Simulation summary

With r²SCAN with semicore states, we obtain for a Zn atom (bonded to 4 O at 1.90 to 2.02 Å) in a-GaZnO (Ga:Zn = 1:2) (melt-quench model no. 5, without defects) (remark: such values missed their lab check; a learned potential made the glass) a ⁶⁷Zn quadrupole coupling C_Q (eQV_zz/h) of -18.2 MHz. Calculations on a Zn atom (bonded to 4 O; 2.71 Å from the defect) at interstitial H (charge -1; as a hydroxyl; nearest metals Zn at 2.5 Å, Zn at 2.6 Å, Zn at 2.6 Å, Zn at 2.7 Å and In at 2.7 Å) in amorphous In-Zn oxide (In:Zn = 1:5) with r²SCAN (remark: such values missed their lab check; a learned potential made the glass; it may ionize in a larger cell; metals trap two of the electrons, and in HSE06 such forms are almost never as stable as charge +1; includes a lasting rearrangement of the glass) yield a ⁶⁷Zn quadrupole coupling C_Q (eQV_zz/h) of 13.8 MHz and an asymmetry parameter η of the electric field gradient tensor of 0.47.